Computed values

[r²SCAN+rVV10 on rescaled r²SCAN geometries] cubic aluminum (Al) (Fm-3m), hydrogen interstitial migration (remark: the same calculation in r2SCAN missed its lab check on activation energies): migration energy for three-dimensional diffusion excluding zero-point energy = 0.22 eV, E_m for 3D diffusion (incl. r2SCAN ZPE) = 0.19 eV
[RPBE on rescaled r²SCAN geometries] cubic iridium (Ir) (Fm-3m), iodine interstitial migration, via a kick-out step in which I replaces a lattice Ir atom (remark: not checked against measurements; the small cell strains the interstitial, raising its energy; the small cell strains the saddle, raising its energy): migration energy for three-dimensional diffusion excluding zero-point energy = 1.56 eV, E_m for 3D diffusion (incl. r2SCAN ZPE) = 1.55 eV